Computed values

Formula & Symmetry & Case & Method & Result & experiment \\
\hline
MgCd4SeTe4 & R3m & - & r²SCAN & lowest optical phonon at the zone centre (negative if imaginary) 21.42 cm⁻¹ & - \\
Ba$_{5}$Au$_{2}$O$_{8}$ (barium gold oxide) & I4/mmm & - & r²SCAN & lowest optical phonon at the zone centre (negative if imaginary) 60.65 cm⁻¹ & - \\
PtS (platinum sulfide) & R3m & - & SevenNet-0 (machine-learned potential) & lowest optical phonon at the zone centre (negative if imaginary) -45.30 cm⁻¹ & - \\
HfAuMg$_{2}$ intermetallic & F$\bar{4}$3m & - & SevenNet-l3i5 (machine-learned potential) & lowest optical phonon at the zone centre (negative if imaginary) 61.83 cm⁻¹ & - \\
AlGe$_{2}$Sb & I$\bar{4}$2d & - & r²SCAN & lowest optical phonon at the zone centre (negative if imaginary) 67.62 cm⁻¹ & - \\
CaO$_{2}$ (calcium oxide) & Cmcm & - & PBEsol & lowest optical phonon at the zone centre (negative if imaginary) 27.69 cm⁻¹ & - \\
NiAs-type MgSe & P63/mmc & - & PBEsol+D4 & lowest optical phonon at the zone centre (negative if imaginary) 129.2 cm⁻¹; mean electronic relative permittivity 6.746; long-wavelength refractive index (mean over directions) 2.597; birefringence (extraordinary less ordinary index) 0.003 & MgSe (halite type, Fm-3m): refractive index = 2.48 (at 589 nm); MgSe (rock salt, Fm-3m): electronic permittivity = 5.9 \\
ordered Mg$_{0.2}$Cd$_{0.2}$Zn$_{0.6}$S & R3m & -1% axial strain in the [1$\bar{1}$00] direction & r²SCAN & lowest optical phonon at the zone centre (negative if imaginary) 35.50 cm⁻¹ & - \\